Computed values

When HCOO adsorbed on a (0001) ruthenium surface already carrying 1.3 ethylcyclopentadienyl ligands per square nanometer (in-plane cell area 1.59 nm²) is calculated with RPBE//rev-vdW-DF2 (remark: the same calculation in rev-vdW-DF2 missed its lab check on clean surfaces; the clean surface's cell may differ in width), the change in adsorption energy from the clean surface (positive if weaker) is 0.08 eV.
We ran optB88-vdW//rev-vdW-DF2 on MoO$_{2}$Br$_{2}$ on C$_{2}$H$_{5}$-precovered Mo(110) (3.6 C$_{2}$H$_{5}$/nm²) (in-plane cell area 1.12 nm²) (remark: the same calculation in rev-vdW-DF2 missed its lab check on clean surfaces; the layer rearranges into a higher form than its reference, and a lower one may exist; it may split as it lands) and found that its change in adsorption energy from the clean surface (positive if weaker) is 0.67 eV.